DFT results

Calculations on trigonal TeAsI (P3m1) with vdW-DF yield a mean electron mass of 0.34 m_e.
With r²SCAN, we obtain for orthorhombic PbHg$_{3}$Te$_{4}$ (Amm2) (Imm2 configuration) a volume of 38.6 Å³/atom.
Calculations on CuNbO3 (P21/c) (+2% biaxial strain in the (001) plane, other dimensions held) with HSE12s yield an onset of strong absorption (10 per μm) of 2.525 eV, a reflectance at 589 nm of 24.99 %, a refractive index at 589 nm of 2.999, an extinction coefficient at 589 nm of 0.001, a refractive index at 193 nm of 2.657 and an extinction coefficient at 193 nm of 1.162.
Calculations on tetragonal TiCu$_{2}$Zn (P4/mmm) with r²SCAN yield a volume of 13.3 Å³/atom.
With DFT-LDA, we obtain for tetragonal Ni$_{9}$AuSn$_{2}$ (P4/mmm) a density of states within about 0.4 eV of the Fermi level of 1.365 states/eV per atom and a largest spin moment on one atom of 0.000 μB.
Calculations on hexagonal Zr$_{4}$ZnSnC$_{2}$ (P$\bar{6}$m2) with r²SCAN yield a density of states within about 0.2 eV of the Fermi level of 0.533 states/eV per atom.
With r²SCAN, we obtain for rhombohedral ordered In$_{0.4}$Al$_{0.6}$P (R3m) (-0.75% equibiaxial strain in (10$\bar{1}$0)) a mean electron mass of 0.36 m_e.
Calculations on rhombohedral H$_{6}$VO$_{3}$F$_{3}$ (R3m) (external pressure of 6 GPa) with LDA+U yield a hole mass (harmonic mean over directions) of 4.410 m_e and a largest spin moment on one atom of 1.839 μB.
With PET-OMAD-S (machine-learned potential), we obtain for PtSe2 (P63/mmc) (remark: doubtful: it includes the strain energy of another functional's geometry) an energy relative to the P21/c structure of 290.1 meV/atom.
With rev-vdW-DF2, we obtain for trigonal In$_{2}$B$_{4}$PSb$_{5}$ (P3m1) (+1.5% equibiaxial strain in (0001)) a density of states within about 0.4 eV of the Fermi level of 0.350 states/eV per atom and a mean in-plane stress, positive in tension of 2.322 GPa.
Calculations on orthorhombic CoPt$_{3}$Ni$_{2}$Si$_{3}$ (Imm2) (under uniaxial strain of +1.5% in the [001] direction, other dimensions fixed) with r2SCAN+SOC yield a density of states within about 0.2 eV of the Fermi level of 0.651 states/eV per atom.
With DFT-LDA, we obtain for Ga5NP4 (Imm2) (remark: doubtful: the gap is so narrow that the bands may be inverted) a mean electron mass of 0.08 m_e.
With N12-SX, we obtain for hexagonal AuBiO$_{2}$ (P6$_{3}$/mmc) a computed smallest direct gap of 2.763 eV and a median energy of the optical transitions of 6.610 eV.
With rev-vdW-DF2, we obtain for UFe₄Si₄ (I4/m, No. 87) (remark: not the ground state) a net moment of 0.22 μB/atom.
Calculations on monoclinic AgCdGaTe$_{2}$Se (Cc) with HSE yield a computed smallest direct gap of 0.986 eV.
Calculations on monoclinic ordered Sc$_{2}$S$_{0.5}$Te$_{2.5}$ (C2/m) with MACE-MPA-0 (machine-learned potential) yield a volume of 28.4 Å³/atom.